First-principles data

crystal	functional	remark	result
amorphous 64.1SiO$_{2}$·16.7K$_{2}$O·11.5Na$_{2}$O·7.7MgO	r²SCAN+rVV10	a learned potential made the glass	ρ 2.410 g cm⁻³; elastic modulus (E) 45.1 GPa; mean cation coordination number 4.93; avg. bond length 2.230 Å; energy of formation -2.74 eV atom⁻¹
amorphous La50Si50 oxynitride with 16% N	DFT-r2SCAN	a learned potential made the glass	ΔE$_{f}$ -3.031 eV atom⁻¹
amorphous 73.4TiO$_{2}$·15.2Nb$_{2}$O$_{5}$·11.4Bi$_{2}$O$_{3}$	r²SCAN with HSE06's shift	a learned potential made the glass	calculated Tauc-plot optical bandgap 3.80 eV; real part of the refractive index at 633 nm 2.403
amorphous 70.1ZnO·26.8GeO$_{2}$·3.1In$_{2}$O$_{3}$	r²SCAN+rVV10	a learned potential made the glass	ρ 5.233 g cm⁻³; elastic modulus (E) 78.9 GPa; mean cation coordination number 4.38; avg. bond length 1.951 Å; energy of formation -1.64 eV atom⁻¹
amorphous Ge$_{21}$Si$_{39}$Se$_{40}$	r²SCAN with HSE06's shift	a learned potential made the glass	real part of the refractive index at 1550 nm 3.008
amorphous P$_{5}$Te$_{13}$Se$_{82}$	DFT-r2SCAN	a learned potential made the glass	static k value 12.7
amorphous Ge$_{16}$As$_{5}$Se$_{16}$S$_{63}$	r²SCAN with HSE06's shift	a learned potential made the glass	real part of the refractive index at 1550 nm 2.161
amorphous Ge10As5Te85	r²SCAN+rVV10	a learned potential made the glass	ρ 5.507 g cm⁻³; elastic modulus (E) 17.9 GPa; average number of nearest neighbors per atom 2.39; avg. bond length 2.748 Å; energy of formation 0.0959 eV atom⁻¹
amorphous As5S50Te40Se5	r²SCAN+rVV10	a learned potential made the glass	ρ 4.083 g cm⁻³; elastic modulus (E) 14.3 GPa; average number of nearest neighbors per atom 2.14; avg. bond length 2.430 Å; energy of formation 0.111 eV atom⁻¹
amorphous Al$_{0.5}$Si$_{0.5}$O$_{0.734}$N$_{0.677}$	DFT-r2SCAN	a learned potential made the glass	static k value 8.19
amorphous Si$_{26}$B$_{13}$N$_{49}$H$_{12}$ (density 2.639 g/cm³)	r²SCAN with HSE06's shift	a learned potential made the glass; this method failed a lab check: refractive index	real part of the refractive index at 633 nm 1.990
amorphous C37H32Si31 at 2.100 g/cm³	r²SCAN+rVV10	a learned potential made the glass	elastic modulus (E) 139 GPa; avg. bond length 1.891 Å; energy of formation 0.00929 eV atom⁻¹; p -2.4 GPa
amorphous 70.1SiO$_{2}$·19.5Na$_{2}$O·10.4Al$_{2}$O$_{3}$	DFT-r2SCAN	a learned potential made the glass	static k value 5.87
amorphous 41.8La$_{2}$O$_{3}$·44HfO$_{2}$·7.1PbO·7.1TeO$_{2}$	r²SCAN+rVV10	a learned potential made the glass	ρ 7.153 g cm⁻³; elastic modulus (E) 89.7 GPa; mean cation coordination number 6.24; avg. bond length 2.340 Å; energy of formation -3.50 eV atom⁻¹
amorphous 52.9SnO$_{2}$·23.3ZnO·18MgO·5.8Al$_{2}$O$_{3}$	r²SCAN+rVV10	a learned potential made the glass	ρ 5.695 g cm⁻³; elastic modulus (E) 129 GPa; mean cation coordination number 5.31; avg. bond length 2.030 Å; energy of formation -2.05 eV atom⁻¹
amorphous Ge$_{47}$Sb$_{23}$S$_{30}$	r²SCAN+rVV10	a learned potential made the glass	ρ 4.691 g cm⁻³; elastic modulus (E) 43.5 GPa; average number of nearest neighbors per atom 3.22; avg. bond length 2.514 Å; energy of formation -0.0236 eV atom⁻¹
amorphous Si$_{32}$N$_{38}$H$_{30}$ (density 2.261 g/cm³)	DFT-r2SCAN	a learned potential made the glass	static k value 6.05
amorphous Fe$_{51}$Co$_{34}$Zr$_{15}$	DFT-r2SCAN	a learned potential made the glass	ρ 7.835 g cm⁻³; average number of nearest neighbors per atom 12.6; avg. bond length 2.662 Å; energy of formation 0.00193 eV atom⁻¹
amorphous Si$_{55}$C$_{14}$N$_{31}$ (density 2.762 g/cm³)	r²SCAN+rVV10	a learned potential made the glass	elastic modulus (E) 218 GPa; avg. bond length 1.923 Å; energy of formation -0.423 eV atom⁻¹; p -3.9 GPa
amorphous Zr50Ti30La20 oxide	r²SCAN with HSE06's shift	a learned potential made the glass	calculated Tauc-plot optical bandgap 4.51 eV; real part of the refractive index at 633 nm 2.220
amorphous Sb$_{50}$Se$_{27}$S$_{23}$	r²SCAN with HSE06's shift	a learned potential made the glass; this method failed a lab check: Tauc gap, between like materials	calculated Tauc-plot optical bandgap 0.991 eV
amorphous Ge$_{48}$Te$_{14}$S$_{38}$	r²SCAN with HSE06's shift	a learned potential made the glass	real part of the refractive index at 1550 nm 3.639
amorphous Si$_{6}$C$_{68}$H$_{26}$ (density 2.224 g/cm³)	r²SCAN+rVV10	a learned potential made the glass	elastic modulus (E) 206 GPa; average number of nearest neighbors per atom 3.38; avg. bond length 1.542 Å; energy of formation 0.310 eV atom⁻¹; p 5.7 GPa
amorphous Ge$_{36}$Se$_{64}$	r²SCAN with HSE06's shift	a learned potential made the glass	real part of the refractive index at 1550 nm 2.561